DFT results

Compound; Space group; System; Method; Remark; Work function Φ [eV]
TiAg2Al; -; (110) film, about 8 Å thick, with W for the outermost Ti; rMS-RPBEl; -; 4.3
Al; -; (10-11)-oriented film, thickness of about 11 Å, with substitution of the outermost Al by Cu; DFT-r2SCAN; -; 4.3
Fe2Al (1 0 0); I4/mmm, tetragonal; 5.7 Å thick layer; r2SCAN+rVV10; -; 3.8
RuIrO4 (1 1 0); I4_1md, tetragonal; 4.5 Å thick layer; r2SCAN+rVV10; -; 5.8
PdAu3In3Sn3 (11-20); P3m1, trigonal; 4.4 Å thick layer; DFT-r2SCAN; -; 4.2
Sc3P2 (0 1 0); Pnma, orthorhombic; 3.7 Å thick layer; WC; -; 2.3
DyTlSe2 (11-20); R-3m, rhombohedral; 4.1 Å thick layer; DFT-PBEsol; -; 5.0
Mo2RuNi; I4/mmm; (100) surface, 5.7 Å film; DFT-r2SCAN; -; 4.4
TaWMo; -; (100)-oriented film, roughly 13 angstroms thick; HSEsol+SOC; -; 4.2
MoRu2 (0001); P6_3/mmc, hexagonal; 13.0 Å thick layer; DFT-HSE06; -; 4.5
V5Si (0 1 0); Cmmm, orthorhombic; 18.3 Å thick layer; DFT-r2SCAN; -; 5.1
TiPdIn; P63/mmc; (10-10) surface, 4.0 Å film; DFT-HSE06; -; 4.4
LaPdGe2; -; (001)-oriented film, thickness of about 9 Å, with substitution of the outermost La by Y; r2SCAN-L; -; 4.1
Ta2CoSi2; C2/m; (100) surface, 12.6 Å film; DFT-r2SCAN; -; 4.3
Fe3Si4; C2/m; (010) surface, 7.2 Å film; DFT-PBEsol; -; 4.8
WFePt2 (1 0 0); I4/mmm, tetragonal; 5.7 Å thick layer; DFT-r2SCAN; -; 5.1
NbMo3 (1 1 0); Fm-3m, cubic; 4.5 Å thick layer; r2SCAN+D3(BJ)-ATM; -; 4.3
Cu2Sn3 (0001); P6_3/mmc, hexagonal; 18.8 Å thick layer; DFT-r2SCAN; -; 4.4
Co5Pd (10-10); P-3m1, trigonal; 8.8 Å thick layer; DFT-PBEsol; -; 4.7
RuPdAs (1 1 0); F-43m, cubic; 8.1 Å thick layer; r2SCAN+SOC; -; 4.7
Hf2Zr2NbN5 (0 1 0); Imm2, orthorhombic; 4.5 Å thick layer; DFT-HSE06; -; 2.6
Fe4Pd4Ni5; -; (100)-oriented film, thickness: approx. 9 Å, indexing: ordered cell, substitution: Mn for outermost Fe; DFT-HSE06; doubtful: the cells may be in different spin or electronic states, so their differences needn't come from the stated change; 4.2
Y2RuIn3 (10-10); P6_3/mmc, hexagonal; 5.0 Å thick layer; r2SCAN+SOC; -; 3.4
TiNbMnRu (1 1 0); F-43m, cubic; 4.3 Å thick layer; PBEsol+SOC; -; 4.4